First-principles data

Am3NbO6 [No. 14] by DFT (r2SCAN) => mean Bader basin volume (Am) 18.9 Å³, mean Bader basin volume (Nb) 9.2 Å³, mean Bader basin volume (O) 13.1 Å³
Cs5In(P2Se6)2 [P42/m] by r2SCAN+rVV10 => mean Bader basin volume (Cs) 38.3 Å³, mean Bader basin volume (In) 16.9 Å³, mean Bader basin volume (P) 14.7 Å³, mean Bader basin volume (Se) 36.6 Å³